Compound	Symmetry	Case	Functional	N(E) within ~0.2 eV of E_F [states/eV per atom]
Ni1 Si1 Zr1	#129	(001) slab, d_slab = 19.0 Å	WC	0.576
Co1 Ti4	#87	-	DFT (r2SCAN)	1.195
Al2 Pt1	-	thin film exposing the (311) face, t ≈ 7 Å, outermost Al atoms replaced with In	DFT-LDA	0.536
Ag1 Ca4 Pd1	#124	(101) slab, d_slab = 9.5 Å	HISS	0.540